crystal & symmetry & theory & result \\
\hline
Pt2 Sc1 Sn1 & No. 123 & DFT (PBEsol) & E$_{form}$ -0.85 eV per atom \\
Al1 Ga1 N1 Sb1 & No. 9 & PET-OMat-S (machine-learned potential) & bulk modulus 86 GPa \\